Crystal  Symmetry  Case  Method  DOS near EF (about ±0.2 eV) [states/eV per atom]
V₂CoPd(110) surface  P4/mmm, #123  3.7 Å film  DFT-PBEsol  1.578